DFT results

Formula  Symmetry  Theory  Remark  ΔH<sub>f</sub> [eV per atom]  lab value
CdCl2-type cobalt chloride  -  RPA@r2SCAN  -  -0.98  formation enthalpy = -312.5 kJ/mol (hexagonal, 298 K)
MoMnIrGe  F-43m  rev-vdW-DF2  doubtful  -0.16  -
Mn<sub>2</sub>B<sub>3</sub>  P6<sub>3</sub>/mmc  GGA-PBEsol  -  -0.32  -
Ag<sub>2</sub>ScTlS<sub>4</sub>  I-4  GGA-PBEsol  -  -0.61  -
NbZrAl<sub>4</sub>  F-43m  HSE06 hybrid DFT  doubtful: it includes the strain energy of another functional's geometry  -0.48  -
LiCo<sub>2</sub>SbSe<sub>4</sub>  I-42m  MACE-MPA-0 (machine-learned potential)  -  -0.26  -
GaAl<sub>3</sub>P<sub>2</sub>Sb<sub>2</sub>  Amm2  GGA-PBEsol  -  -0.26  -
MnFe<sub>8</sub>Pt<sub>2</sub>Ni  Pmm2  HSE06 hybrid DFT  doubtful  -0.21  -
Hf3Rh  Pm-3n  r2SCAN meta-GGA  -  -0.32  -
Hf<sub>2</sub>AlC MAX phase  -  optB88-vdW  -  -0.85  -
LiScPdGe  P-43m  PET-OMat-S (machine-learned potential)  -  -0.56  -
Sn2ZrSe4Te2  P-3m1  r2SCAN+D3(BJ)  -  -0.68  -
BaNdMn2O6  P4/mmm  GGA-PBEsol  -  -2.52  -
BeZnHgSe<sub>3</sub>  Cm  TM  doubtful: it includes the strain energy of another functional's geometry  -0.48  -
BaAg<sub>2</sub>Pd  Cmcm  r2SCAN meta-GGA  -  -0.32  -
In3O  P6322  SCAN  doubtful: it includes the strain energy of another functional's geometry  -0.44  -
ScTa<sub>2</sub>Al<sub>4</sub>  I4/mmm  GGA-PBEsol  -  -0.34  -
ZnSnO3  I4/mcm  GGA-PBEsol  -  -1.26  -
MgSc5Ni3Au3  Imm2  HSE06 hybrid DFT  doubtful: it includes the strain energy of another functional's geometry  -0.60  -
Ca<sub>4</sub>BiSe<sub>2</sub>Cl  I4/mmm  TPSS  -  -1.77  -
Ca2NiAu3Ga4  P-4m2  HSE06 hybrid DFT  -  -0.52  -
YAgSe<sub>2</sub>  P-42<sub>1</sub>m  GGA-PBEsol  -  -1.23  -
Mg<sub>2</sub>SnZnSe<sub>4</sub>  C2/m  MS1  doubtful: it includes the strain energy of another functional's geometry  -0.77  -
Mg<sub>2</sub>PbHg<sub>4</sub>Te<sub>7</sub>  R3m  GGA-PBEsol  -  -0.32  -